compound & case & method & remark & PL band width W(0 K) for hole capture by the -1 state [eV] \\
\hline
monoclinic hafnium(IV) oxide & tin-hydrogen pair (Sn$_{Hf}$–H$_{i}$), net spin 1 μB at charge 0 and 0 μB at charge -1, in a metastable form at charge 0 & HISS & one charge is never the lowest (negative U); it has rearranged away from the named sites; one vibration describes it poorly; the host also self-traps holes; such values missed their lab check & 0.59 \\